tetragonal K4Mg4As2BiSb (space group I4mm) by r2SCAN → G_VRH 17.47 GPa, E_VRH 42.90 GPa, K2Mg2AsBi–K2Mg2AsSb mixing energy (P4mm endmembers as reference) 0.394 meV atom⁻¹, Voigt-Reuss-Hill Poisson ratio ν_VRH 0.228, v_L (polycrystal) 3.809 km/s, transverse sound velocity v_t of the polycrystalline aggregate 2.261 km/s
monoclinic In4Al3P5Sb2 (space group Cm) by PBEsol → G_VRH 32.42 GPa, E_VRH 83.29 GPa, Voigt-Reuss-Hill Poisson ratio ν_VRH 0.284, Vickers hardness (empirical model) 4.896 GPa
tetragonal aluminium nitride (space group P42/mnm) by PBEsol → G_VRH 96.88 GPa, E_VRH 248.5 GPa, elastic stiffness constant C11 262.4 GPa, elastic stiffness constant C12 146.1 GPa, elastic stiffness constant C13 128.9 GPa, elastic stiffness constant C33 401.9 GPa [lab value: AlN (P63mc): shear modulus 137 GPa (ceramic, 298 K, hot-pressed), Young's modulus 350 GPa (typical value)]
monoclinic Sc3Te2Se2 (space group C2/m) by MACE-MPA-0 (machine-learned potential) → G_VRH 33.39 GPa, E_VRH 80.81 GPa, Voigt-Reuss-Hill Poisson ratio ν_VRH 0.210, v_L (polycrystal) 4.231 km/s, transverse sound velocity v_t of the polycrystalline aggregate 2.563 km/s, θ_D^el 286.2 K
rhombohedral HgZn2S2Se (space group R3m) by Stillinger-Weber (force field) → G_VRH 25.86 GPa, E_VRH 69.74 GPa, elastic stiffness constant C11 107.4 GPa, elastic stiffness constant C12 58.06 GPa, elastic stiffness constant C13 58.68 GPa, elastic stiffness constant C33 126.3 GPa
monoclinic Sc2GeO5 (space group C2/c) by PBEsol → G_VRH 63.36 GPa, E_VRH 166.5 GPa, Voigt-Reuss-Hill Poisson ratio ν_VRH 0.314, v_L (polycrystal) 7.640 km/s, transverse sound velocity v_t of the polycrystalline aggregate 3.980 km/s, θ_D^el 570.0 K
trigonal CaLa2Te3 (space group P-3m1) by PET-OMAD-S (machine-learned potential) → G_VRH 16.33 GPa, E_VRH 43.99 GPa, elastic stiffness constant C11 66.77 GPa, elastic stiffness constant C12 28.87 GPa, elastic stiffness constant C13 46.09 GPa, elastic stiffness constant C33 59.59 GPa
PdPtNi2SiGe (space group P21/m) by MACE-MPA-0 (machine-learned potential) → G_VRH 47.70 GPa, E_VRH 130.7 GPa, largest normal-mode wavenumber at the simulation cell's Brillouin-zone center 360.4 cm⁻¹, PdPtNi2Ge2–PdPtNi2Si2 mixing energy (P21/m endmembers as reference) -5.131 meV atom⁻¹, Voigt-Reuss-Hill Poisson ratio ν_VRH 0.370, v_L (polycrystal) 4.661 km/s
tetragonal ordered ZnSn0.5Ge0.5As2 (space group I-4) by PET-MAD-S 1.6 (machine-learned potential) → G_VRH 35.82 GPa, E_VRH 89.91 GPa, largest normal-mode wavenumber at the simulation cell's Brillouin-zone center 250.7 cm⁻¹, ZnSnAs2–ZnGeAs2 mixing energy (I-42d endmembers as reference) 6.270 meV atom⁻¹, Voigt-Reuss-Hill Poisson ratio ν_VRH 0.255, v_L (polycrystal) 4.494 km/s
Sc6As2SeS (space group Pm) by PET-MAD-S 1.6 (machine-learned potential) → G_VRH 43.60 GPa, E_VRH 109.6 GPa, largest normal-mode wavenumber at the simulation cell's Brillouin-zone center 348.3 cm⁻¹, Sc3AsSe–Sc3AsS mixing energy (P21/m endmembers as reference) 4.308 meV atom⁻¹, Voigt-Reuss-Hill Poisson ratio ν_VRH 0.257, v_L (polycrystal) 5.648 km/s
orthorhombic Ba2SrCaP2O (space group Immm) by HSE06 → G_VRH 33.84 GPa, E_VRH 83.35 GPa, Ba2Sr2P2O–Ba2Ca2P2O mixing energy (I4/mmm endmembers as reference) 11.46 meV atom⁻¹, Voigt-Reuss-Hill Poisson ratio ν_VRH 0.232, v_L (polycrystal) 4.797 km/s, transverse sound velocity v_t of the polycrystalline aggregate 2.835 km/s
tetragonal CdIn2GeAs4 (space group I-42m) by MACE-MPA-0+D3(BJ) (machine-learned potential) → G_VRH 19.82 GPa, E_VRH 53.48 GPa, elastic stiffness constant C11 77.80 GPa, elastic stiffness constant C12 53.32 GPa, elastic stiffness constant C13 51.26 GPa, elastic stiffness constant C33 66.14 GPa
CsFeS2O8 (space group P-3) by PBEsol (remark: not the ground state) → G_VRH 19.95 GPa, E_VRH 47.68 GPa, elastic stiffness constant C11 67.55 GPa, elastic stiffness constant C12 6.28 GPa
InGaSbBi (space group I212121) by MACE-MPA-0 (machine-learned potential) → G_VRH 16.60 GPa, E_VRH 43.85 GPa, largest normal-mode wavenumber at the simulation cell's Brillouin-zone center 187.1 cm⁻¹, In2SbBi–Ga2SbBi mixing energy (I-42d endmembers as reference) 6.213 meV atom⁻¹, Voigt-Reuss-Hill Poisson ratio ν_VRH 0.321, v_L (polycrystal) 3.177 km/s
rhombohedral CuFeSb (space group R3m) by SevenNet-l3i5 (machine-learned potential) → G_VRH 18.51 GPa, E_VRH 52.03 GPa, elastic stiffness constant C11 143.5 GPa, elastic stiffness constant C12 100.3 GPa, elastic stiffness constant C13 56.64 GPa, elastic stiffness constant C33 127.0 GPa
orthorhombic CdHg2Se3 (space group Cmc21) by PET-OMAD-S+D3(BJ) (machine-learned potential) → G_VRH 11.28 GPa, E_VRH 31.70 GPa, largest normal-mode wavenumber at the simulation cell's Brillouin-zone center 198.6 cm⁻¹, CdSe–HgSe mixing energy (P63mc endmembers as reference) 3.961 meV atom⁻¹, Voigt-Reuss-Hill Poisson ratio ν_VRH 0.405, v_L (polycrystal) 3.067 km/s
Yb5Si3 (space group P63/mcm) by PET-OMat-S (machine-learned potential) → G_VRH 58.57 GPa, E_VRH 141.0 GPa, elastic stiffness constant C11 179.2 GPa, elastic stiffness constant C12 45.92 GPa, elastic stiffness constant C13 33.38 GPa, elastic stiffness constant C33 138.9 GPa
rhombohedral Pd3Tl2Se2 (space group R-3m) by PET-OMAD-S (machine-learned potential) → G_VRH 19.93 GPa, E_VRH 53.99 GPa, elastic stiffness constant C11 93.64 GPa, elastic stiffness constant C12 61.29 GPa, elastic stiffness constant C13 42.58 GPa, elastic stiffness constant C33 83.13 GPa
NaLiO2 (space group P63/mmc) by SevenNet-0 (machine-learned potential) → G_VRH 24.03 GPa, E_VRH 61.32 GPa, elastic stiffness constant C11 90.23 GPa, elastic stiffness constant C12 32.49 GPa, elastic stiffness constant C13 26.12 GPa, elastic stiffness constant C33 66.61 GPa
orthorhombic ZrNiPt7 (space group Fmm2) by EAM (force field) → G_VRH 46.89 GPa, E_VRH 131.4 GPa, largest normal-mode wavenumber at the simulation cell's Brillouin-zone center 212.6 cm⁻¹, ZrPt8–ZrNi8 mixing energy (I4/mmm endmembers as reference) -57.79 meV atom⁻¹, Voigt-Reuss-Hill Poisson ratio ν_VRH 0.401, v_L (polycrystal) 3.952 km/s
tetragonal Sc6Ir3RhSn2 (space group I4mm) by SevenNet-0 (machine-learned potential) → G_VRH 25.39 GPa, E_VRH 70.95 GPa, largest normal-mode wavenumber at the simulation cell's Brillouin-zone center 213.1 cm⁻¹, Sc3Ir2Sn–Sc3Rh2Sn mixing energy (P4/mmm endmembers as reference) -5.411 meV atom⁻¹, Voigt-Reuss-Hill Poisson ratio ν_VRH 0.397, v_L (polycrystal) 4.149 km/s
hexagonal FeCoPt (space group P-6m2) by SevenNet-l3i5 (machine-learned potential) → G_VRH 94.73 GPa, E_VRH 258.8 GPa, elastic stiffness constant C11 567.2 GPa, elastic stiffness constant C12 336.2 GPa, elastic stiffness constant C13 172.6 GPa, elastic stiffness constant C33 460.7 GPa
tetragonal TlAlPo2 (space group I4/mcm) by PET-MAD-S 1.6 (machine-learned potential) → G_VRH 11.29 GPa, E_VRH 29.10 GPa, elastic stiffness constant C11 30.06 GPa, elastic stiffness constant C12 16.30 GPa, elastic stiffness constant C13 16.23 GPa, elastic stiffness constant C33 56.88 GPa
tetragonal TiAl8 (space group I4/mmm) by EAM (force field) → G_VRH 42.68 GPa, E_VRH 112.1 GPa, elastic stiffness constant C11 164.3 GPa, elastic stiffness constant C12 59.90 GPa, elastic stiffness constant C13 76.46 GPa, elastic stiffness constant C33 144.0 GPa
Ca3MgS4 (space group Cmmm) by PBEsol → G_VRH 42.39 GPa, E_VRH 104.5 GPa, Voigt-Reuss-Hill Poisson ratio ν_VRH 0.232, v_L (polycrystal) 6.740 km/s, transverse sound velocity v_t of the polycrystalline aggregate 3.981 km/s, θ_D^el 474.7 K
orthorhombic Ra4TeSH4 (space group Cmmm) by r2SCAN → G_VRH 13.87 GPa, E_VRH 36.38 GPa, Ra2TeH2–Ra2SH2 mixing energy (I4/mmm endmembers as reference) 24.68 meV atom⁻¹, Voigt-Reuss-Hill Poisson ratio ν_VRH 0.312, v_L (polycrystal) 2.810 km/s, transverse sound velocity v_t of the polycrystalline aggregate 1.470 km/s
trigonal Sr3Ta2TiO9 (space group P-3m1) by MACE-MPA-0 (machine-learned potential) → G_VRH 82.29 GPa, E_VRH 212.9 GPa, elastic stiffness constant C11 275.1 GPa, elastic stiffness constant C12 111.6 GPa, elastic stiffness constant C13 128.3 GPa, elastic stiffness constant C33 262.0 GPa
rhombohedral YZrP2 (space group R-3m) by PET-OMat-S (machine-learned potential) → G_VRH 64.22 GPa, E_VRH 159.8 GPa, elastic stiffness constant C11 185.7 GPa, elastic stiffness constant C12 51.45 GPa, elastic stiffness constant C13 74.37 GPa, elastic stiffness constant C33 163.8 GPa
orthorhombic HfZr3SiC2 (space group Cmcm) by PET-MAD-S 1.6 (machine-learned potential) → G_VRH 105.0 GPa, E_VRH 256.3 GPa, largest normal-mode wavenumber at the simulation cell's Brillouin-zone center 568.8 cm⁻¹, Zr4SiC2–Hf4SiC2 mixing energy (Cmcm endmembers as reference) 7.956 meV atom⁻¹, Voigt-Reuss-Hill Poisson ratio ν_VRH 0.220, v_L (polycrystal) 6.246 km/s
HfAlC2 (space group P4/mmm) by PET-OMat-S (machine-learned potential) → G_VRH 120.8 GPa, E_VRH 301.4 GPa, elastic stiffness constant C11 398.6 GPa, elastic stiffness constant C12 96.49 GPa, elastic stiffness constant C13 113.5 GPa, elastic stiffness constant C33 350.7 GPa
Ba2Mg6Si3 (space group P-62m) by SevenNet-l3i5 (machine-learned potential) → G_VRH 17.68 GPa, E_VRH 45.76 GPa, elastic stiffness constant C11 64.45 GPa, elastic stiffness constant C12 26.78 GPa, elastic stiffness constant C13 19.97 GPa, elastic stiffness constant C33 71.23 GPa
Mg6IrPd2 (space group P-3m1) by SevenNet-l3i5 (machine-learned potential) → G_VRH 11.95 GPa, E_VRH 34.00 GPa, elastic stiffness constant C11 118.6 GPa, elastic stiffness constant C12 69.94 GPa, elastic stiffness constant C13 41.90 GPa, elastic stiffness constant C33 123.2 GPa